Calculated properties

## CrAlO₂Cl₂ (Pmm2), sheet, 1L nanosheet
rev-vdW-DF2 results
remark: doubtful
electron affinity: 4.89 eV

## Mg₂ZnO₃ (C2/m), (0 0 1) face, t_film = 11.3 Å
vdW-DF-C09 results
electron affinity: 3.41 eV

## Ge₃SSeTe (Cm), (0 1 0) face, t_film = 8.0 Å
RPBE results
electron affinity: 3.89 eV

## Hg2SiO4 (Fddd), sheet, 2 layers
PBE+D3 results
electron affinity: 3.96 eV

## wurtzite MgO (P63mc), (11-20) surface, 5.0 Å film
HSE results
electron affinity: 2.20 eV
experiment: MgO (Fm-3m): electron affinity 1.2 eV

## Sb4S3Te3, sheet
RPBE results
remark: doubtful
electron affinity: 4.76 eV

## Sn₃GeS₄Se₄ (P3m1), sheet, 2-layer
HSE06@PBE results
remark: doubtful
electron affinity: 5.69 eV

## Al2AsSb (R3m), (11-20) surface, 8.5 Å film
PBE0@PBE results
electron affinity: 3.60 eV

## Zn₂SSe (P3m1), (11-20) face, t_film = 5.9 Å
HSE06@PBE results
electron affinity: 3.34 eV

## Al₂PAs (P3m1), (11-20) face, t_film = 9.9 Å
r²SCAN results
electron affinity: 3.82 eV

## WMo2S4Se2 (Cm), sheet, 2 layers
LDA results
remark: doubtful
electron affinity: 4.26 eV

## CaCN2 (R-3m), (11-20) surface, 5.6 Å film
GGA-PBE results
electron affinity: 1.70 eV

## SnGeSeTe (Pmc2₁), sheet, 2-layer
PBE0@PBE results
remark: doubtful
electron affinity: 3.12 eV

## BaCP₂ (R-3m), (10-10) face, t_film = 6.0 Å
GGA-PBEsol results
electron affinity: 3.50 eV

## lanthanum yttriate (P3m1), (11-20) face, t_film = 7.6 Å
HSE06@PBE results
electron affinity: 1.07 eV

## arsenious sulfide (P-1), sheet, 1L nanosheet
HSE06@PBE results
electron affinity: 3.11 eV